A Ni-for-Al substitution in cubic ordered In0.25Al0.75P in P-43m (an ordered alloy) was studied in DFT (r2SCAN), where its distance from the Ni atom to its nearest neighbour, P (charge -2) equals 2.26 Å and its displacement of the Ni atom from the lattice site (charge -2) equals 0.01 Å.